r²SCAN+SOC run on tetragonal Al4GaBa2Si3 [P-4m2, no. 115], neutral V(Ba), 30-atom host supercell finished: D(E) averaged from about 0.4 eV below to about 0.4 eV above EF = 0.271 states/eV per atom
HSE run on hexagonal RhV3Nb2 [P6_3/mmc, no. 194], Zr(Nb), 1/12 substitution finished: D(E) averaged from about 0.4 eV below to about 0.4 eV above EF = 0.683 states/eV per atom
GGA-PBEsol run on monoclinic Ga3In3AsSb5 [Cm, no. 8], neutral In(Ga) (next to 4 Sb), 36-atom host supercell finished: D(E) averaged from about 0.4 eV below to about 0.4 eV above EF = 0.081 states/eV per atom
DFT-LDA run on tetragonal In3RhMg12 [P4/mmm, no. 123], Pb(In) (site 2 of 2), 1/6 substitution finished: D(E) averaged from about 0.4 eV below to about 0.4 eV above EF = 0.431 states/eV per atom
r²SCAN+SOC run on orthorhombic AuRh2Sc5 [Fmmm, no. 69], neutral V(Au), 32-atom host supercell finished: D(E) averaged from about 0.4 eV below to about 0.4 eV above EF = 0.877 states/eV per atom
r²SCAN+SOC run on rhombohedral GaRu4Zr3 [R-3m, no. 166] finished: D(E) averaged from about 0.4 eV below to about 0.4 eV above EF = 0.382 states/eV per atom
r²SCAN run on monoclinic Zr2Te [C2/m, no. 12] finished: D(E) averaged from about 0.4 eV below to about 0.4 eV above EF = 0.734 states/eV per atom
r²SCAN+rVV10 run on α-Fe, Pd(Fe), 1/32 substitution finished: D(E) averaged from about 0.4 eV below to about 0.4 eV above EF = 0.685 states/eV per atom, DOS spin polarization near EF = -59.97 %, total spin magnetic moment of the cell = 83.21 μB, maximum spin magnetic moment on a single atom = 2.874 μB
HSE12s run on orthorhombic Ni5Co6Ir [Cmmm, no. 65], neutral Ni(Co) (next to 4 Co, 2 Ir and 6 Ni), 36-atom host supercell (remark: doubtful: the cells may be in different spin or electronic states, so their differences needn't come from the stated change) finished: D(E) averaged from about 0.4 eV below to about 0.4 eV above EF = 0.254 states/eV per atom, DOS spin polarization near EF = -26.30 %, total spin magnetic moment of the cell = 52.91 μB, maximum spin magnetic moment on a single atom = 2.379 μB
HISS run on monoclinic Mo3Ta2S5Se5 [Cm, no. 8] finished: D(E) averaged from about 0.4 eV below to about 0.4 eV above EF = 0.241 states/eV per atom
vdW-DF3-opt1 run on tetragonal AlZn3 [P4/mmm, no. 123], Ag(Zn) (next to 4 Al and 8 Zn), 1/24 substitution finished: D(E) averaged from about 0.4 eV below to about 0.4 eV above EF = 0.295 states/eV per atom
r²SCAN run on Cu [Fm-3m], Ta substituting for Cu, 1 in 27 finished: D(E) averaged from about 0.4 eV below to about 0.4 eV above EF = 0.422 states/eV per atom